Computed values

orthorhombic Hf0.5Zr0.5O2 capacitor with W(001) electrodes, O atom (bonded to 1 Hf at 2.06 Å, 2 Zr at 2.20 to 2.21 Å and 1 La at 2.59 Å; bonded to the added La; 3.7 Å into the orthorhombic Hf0.5Zr0.5O2 from the electrode's outer plane that the polarization points towards) at La on Hf's site (2.4 Å into the orthorhombic Hf0.5Zr0.5O2 from the electrode's outer plane that the polarization points towards) in a stack
functional: r2SCAN ΔSCF
remark: atoms' shifts narrowly missed their lab check; one small model of the interface; the shift's zero is unsure by a few tenths of an eV
O 1s core-level binding-energy shift relative to the mean line 3 to 5.5 Å from the metal in the defect-free orthorhombic Hf0.5Zr0.5O2: -0.12 eV